DFT results

Sc2Mn3Ga in R-3m (at 5 GPa) was studied in PBEsol+DMFT, where its largest lasting moment of a d shell in the paramagnet equals 0.584 μB, its largest instantaneous moment of a d shell equals 2.120 μB and its mass enhancement of the quasiparticles equals 1.456.
Within r2SCAN, Ba2PdAg3Ga4 in P-4m2 is found to have a bulk modulus of 55 GPa.
Within PBEsol+DMFT, TiCo₃Ni₅ in Imm2, orthorhombic is found to have a largest lasting moment of a d shell in the paramagnet of 0.854 μB, a largest instantaneous moment of a d shell of 1.611 μB and a mass enhancement of the quasiparticles of 2.202.
Within r2SCAN, Y₂HfTiZn₁₂ in P6̄m2, hexagonal is found to have a volume of 16.6 Å³ per atom.